## tetragonal PtTi5O12 in P-42_1m
r2SCAN+U results
energy of formation: -2.86 eV/atom